Computed values

According to r²SCAN+rVV10//rev-vdW-DF2, *(CH3)3CNH2 → *CH3C(CH2)(CH3)NH2 + *H on CH2CHCH2*-precovered Rh(111), 3.0 CH2CHCH2* nm⁻² (surface cell area 1.01 nm²) (remark: the same calculation in rev-vdW-DF2 missed its lab check on clean surfaces' barriers; the slab's lower magnetic state isn't used) has a transition-state energy relative to that on the clean surface, both referenced to the gas phase of 0.98 eV.
At the rev-vdW-DF2 level, CH3OH* → CH2OH* + H* on Ru(10-15) at a DMBD precoverage of 1.2 nm⁻² (1.69 nm² cell, dmbd: 2,3-dimethylbutadiene) (remark: this method missed its lab check on clean surfaces' barriers; the clean surface's cell may differ in width) shows a transition-state energy relative to that on the clean surface, both referenced to the gas phase of 0.02 eV.